Calculated properties

[r2SCAN+rVV10 on rev-vdW-DF2 geometries] clean silver (111) surface, ordered monolayer of the phosphonic acid C6H6F9O3P (R-PO(OH)2 → RPO3H* + ½ H2, R = 1H,1H,2H,2H-perfluorohexyl) (remark: not checked against measurements; a small difference, which magnifies errors): reaction energy per additional molecule as coverage goes from 2.32 to 2.78 nm⁻² (negative if favourable) = -1.8 eV, reaction energy per additional molecule as coverage goes from 2.78 to 3.47 nm⁻² (negative if favourable) = -2.0 eV
[RPBE on r2SCAN geometries] titanium disilicide in Cmcm, substitutional Zn impurity at the Ti site (Zn_{Ti}) (remark: not checked against measurements): solution energy of Zn relative to bulk Zn and bulk Ti = 3.91 eV
[DD-r2SCAN] monoclinic hafnium dioxide in P2_1/c, Lu–Si complex (Lu_{Hf}–Si_{Hf}), in its lowest form at each charge (remark: not checked against measurements): P_min (q = -1, E_F at VBM), lowest principal value of the elastic dipole tensor P_ij (P > 0 for expansion) = -10.0 eV, intermediate principal double-force moment of the defect (elastic dipole, positive = expansive), charge -1, Fermi level at the top of the valence band = 10.4 eV, maximum eigenvalue of the elastic dipole tensor P_ij for q = -1 and E_F = E_VBM (positive = expansive) = 14.5 eV
[DFT-r2SCAN] amorphous In2O3, O atom (bonded to 4 In; 3.75 Å from the defect) at interstitial H (charge -1; as H on metal; nearest metals In at 1.9 Å, In at 2.0 Å, In at 2.9 Å, In at 3.3 Å and In at 3.4 Å) (remark: such values missed their lab check; a learned potential made the glass; the structure isn't a minimum in HSE06; usually not the lowest form at this charge): ¹⁷O quadrupole coupling C_Q (eQV_zz/h) = 1.95 MHz, EFG tensor asymmetry = 0.71
[LDA on r2SCAN+rVV10 geometries] orthorhombic (Pca2_1) Hf0.5Zr0.5O2(001) ferroelectric capacitor with W(110) electrodes at zero bias, 8 cation planes thick, ordered alloy, bcc W strained to fit the film, abrupt single-domain model, polarization counted from cubic fluorite, with La in place of all the outermost cations and 1/2 O removed for each outermost cation at its top interface, polarized toward the top interface (remark: not checked against measurements): change in electron barrier height at the top interface relative to the stoichiometric interface = -0.43 eV
[optB86b-vdW on r2SCAN geometries] CuAl2 in I4/mcm, Bi migration by the vacancy mechanism, on Al's site, paired with a vacancy of Al (remark: not checked against measurements): solute–vacancy binding energy (positive = attractive) = 0.67 eV
[RPBE//r2SCAN+rVV10] (110)-oriented MgF2 surface, ligand transfer F* + In(CH3)3 → CH3* + InF(CH3)2, which hands CH3 to a top Mg atom (originally bonded to 5 F), 1.58 nm² cell (remark: not checked against measurements; the ligand ends on another atom): energy change of reaction, separated reactants to products after desorption = 1.68 eV
[DFT-r2SCAN] amorphous InGaO_x (In/Ga = 1/5), O atom (bonded to 1 In and 2 Ga; 3.66 Å from the defect) at interstitial H (charge -1; as a hydroxyl; nearest metals Ga at 2.2 Å, Ga at 2.4 Å, In at 2.7 Å, In at 3.0 Å and Ga at 3.2 Å) (remark: such values missed their lab check; a learned potential made the glass; metals trap two of the electrons, and in HSE06 such forms are almost never as stable as charge +1; includes a lasting rearrangement of the glass): ¹⁷O quadrupole coupling C_Q (eQV_zz/h) = 4.81 MHz, EFG tensor asymmetry = 0.60
[DFT-PBEsol] layered hexagonal (held flat) AlN with Y on 33.3% of the cation sites, clamped to the wurtzite phase's (0001) plane at -2% biaxial strain, one quasi-random Al32Y16N48 cell (remark: not checked against measurements): lattice parameter a = 3.283 Å, c-axis length = 5.089 Å
[LAK on r2SCAN geometries] ZnTe (F-43m) with Br on 1.56% of the Te sites (2.8×10²⁰ cm⁻³), periodic array of neutral dopants, at the undoped r2SCAN+rVV10 lattice, no spin-orbit coupling (remark: not checked against measurements): number of conduction electrons per impurity atom = 1
[ωB97X-D3(BJ)] gas-phase reaction MoH2Cp2 + SiH(NH2)3 → MoH3Cp + Si(NH2)3(cyclo[CHCHCHCHCH]), second reactant: a molecular model of a hydride on nitride; surface modeled: silicon nitride: ΔS_rxn at 298 K and 1 bar = 68.2 J/(mol K), ZPE correction to ΔH_rxn = -19.4 kJ/mol
[DFT-r2SCAN] amorphous GaZnO_x (Ga/Zn = 1/1), Zn atom (neighbours O at 1.93, 1.93 and 2.06 Å; H at 1.74 Å; nearest metal Zn at 2.76 Å; 1.74 Å from the defect) at interstitial H (charge -1; as H on metal; nearest metals Zn at 1.7 Å, Zn at 1.8 Å, Zn at 2.3 Å, Zn at 2.4 Å and Zn at 2.7 Å) (remark: not checked against measurements; a learned potential made the glass; usually not the lowest form at this charge; includes a lasting rearrangement of the glass; without the cell's charged background, about 0.2 eV higher per unit of positive charge; with the core hole its sign may differ): Zn 1s binding energy shift in the initial-state approximation, relative to the Zn mean in the pristine film = 0.35 eV, initial-state chemical shift of the Zn 1s XPS binding energy from the same atom's defect-free value = 0.10 eV
[HSE06-D3(BJ)//r2SCAN+rVV10 with a ωB97M-V cluster correction] H-Si(100) surface (2×1, 1 H on each dimer atom), etch step (*Si)2(*SiH)Si• + HBr(g) → (*Si)2(*SiH)SiBr + H(g) (the dangling bond taking Br from HBr), 1.18 nm² cell (remark: not checked against measurements): adsorption energy ΔE_ads of the unreacted species (more negative = more strongly bound) = -0.15 eV, ΣE(isolated products) − ΣE(isolated reactants) = 0.14 eV, reaction energy before product desorption (relative to isolated reactants) = 0.23 eV, desorption energy of the gas-phase product = -0.09 eV
[optB88-vdW on rev-vdW-DF2 geometries] bare tetragonal W2N(001), of the β-Mo2N type, ordered monolayer of the thiol C12H26S (R-SH → RS* + ½ H2, R = dodecyl), 3.64 molecules per nm², 2 per cell (remark: not checked against measurements; noisy by about 0.05 eV): substrate work function before coating = 4.24 eV
[DD-PBE0 on HSE06 geometries] θ-aluminium oxide, F–N complex (F_{O}–N_{O}), charge -1, spin 1/2, on the O site with 3 Al at a mean 1.83 Å and the O site with 4 Al at a mean 1.93 Å, about C1 symmetry, nucleus: Al with 6 O at 1.78 to 2.04 Å, 3.23 Å from the atom with the most spin (remark: this charge is never the stable one; the isotropic part lacks core polarization): a_iso(²⁷Al) = 76.0 MHz, b(²⁷Al) = (A_∥ − A_iso)/2 = 2.89 MHz
[r2SCAN+rVV10] unsupported 7-cation-layer slab model of the (0001) surface of α-Al2O3 (corundum, R-3c), indexed on a 4.8 × 4.8 × 13.0 Å cell, 2×2 cell, bare, doped with 1 La for Al per 78 Å² cell, dopants in the second cation layer (remark: not checked against measurements): mean bond-vector displacement upon doping in cation plane 1 from the face nearest the dopants = 0.37 Å, mean bond-vector displacement upon doping in cation plane 2 from the face nearest the dopants = 0.32 Å, mean bond-vector displacement upon doping in cation plane 3 from the face nearest the dopants = 0.06 Å, mean bond-vector displacement upon doping in cation plane 4 from the face nearest the dopants = 0.02 Å, mean bond-vector displacement upon doping in cation plane 5 from the face nearest the dopants = 0.00 Å, mean bond-vector displacement upon doping in cation plane 6 from the face nearest the dopants = 0.00 Å
[DFT-r2SCAN] ordered Hf0.5Zr0.5O2 in Pc, substitutional Ag impurity at the Hf site (Ag_{Hf}), net spin 0 μB at charge -1 and 1 μB at charge -2 (remark: the host also self-traps holes; such barriers missed their lab check, and real ones can be far lower): classical hole capture barrier at charge -2 from the configuration coordinate diagram = 0.10 eV, Marcus barrier for hole capture in charge state -2 = 0.05 eV
[RPBE on rescaled PBEsol geometries] Ir in Fm-3m, step along [1-12] on the (110) surface, unreconstructed, one layer high, from the vicinal (7 5 -1) surface with terraces 6.6 Å wide (remark: rough, as it depends on the slab's thickness; such dipoles came out smaller than the few measured ones): step dipole moment per repeat unit (positive when it reduces the work function) = -0.038 D
[PBEsol on rescaled r2SCAN geometries] added carbon atom in amorphous Ta50Si20N30, in one cell, at the highest saddle of the easiest endless path, with nearby atoms Ta 1.98, Si 1.99, Ta 2.05, Ta 2.23 Å away, without zero-point energy (remark: not checked against measurements; for H in metallic glasses such barriers are mostly above the measured ones; a learned potential made the glass): activation energy for permeation per atom, referenced to carbon in diamond = 1.91 eV, diffusion activation energy E_D = 2.64 eV
[DD-RSH-CAM] 2H-MoSe2 in P63/mmc, Au on Mo's site (remark: a further charge may be stable): upper limit of the stable charge-state range = 1 e
[r2SCAN+rVV10] bare anatase TiO2(101), ligand transfer O* + CCl4 → O-CCl3* + Cl*, which hands Cl to a top Ti atom (originally bonded to 5 O), 1.55 nm² cell (remark: the saddle may be that of another motion): interatomic Cl-Ti distance in the activated complex (bond made by the reaction) = 2.36 Å, interatomic C-O distance in the activated complex (bond made by the reaction) = 3.03 Å, carbon-chlorine distance in the transition-state geometry, for the bond that breaks = 3.45 Å, lower bound on the imaginary frequency of the first-order saddle point = 60 cm-1
[harmonic transition-state theory on r2SCAN+rVV10//rev-vdW-DF2] dissociation of adsorbed CF3 into adsorbed CF2 and F on Pt(111) (remark: the same calculation in rev-vdW-DF2 missed its lab check on barriers): base-10 logarithm of the forward reaction rate constant in s⁻¹ at 200 °C = 4.5, base-10 logarithm of the forward reaction rate constant in s⁻¹ at 300 °C = 6.0, base-10 logarithm of the forward reaction rate constant in s⁻¹ at 400 °C = 7.0, log10 k_b (s⁻¹ per site, unit coverages) at 300 °C = 10.9
[DFT-r2SCAN] amorphous GaZnO_x (Ga/Zn = 2/1), O atom (bonded to 2 Ga and 1 Zn; 3.87 Å from the defect) at interstitial H (charge +1; as a hydroxyl; nearest metals Ga at 2.3 Å, Zn at 2.6 Å, Zn at 2.6 Å, Ga at 3.1 Å and Zn at 3.1 Å) (remark: such values missed their lab check; a learned potential made the glass): ¹⁷O quadrupole coupling C_Q (eQV_zz/h) = 5.21 MHz, EFG tensor asymmetry = 0.42
[RPBE//rev-vdW-DF2] MoI4* + Si* → MoI3* + SiI* step on Si-terminated Mo3Si(110) bearing a Si precoverage of 17.7 atoms per nm², 1.35 nm² cell (remark: this method puts whole depositions too far uphill; the surface itself rearranges; the search may have missed a lower arrangement of the layer): reaction energy relative to isolated adsorbed species, without coadsorbate interactions = -1.52 eV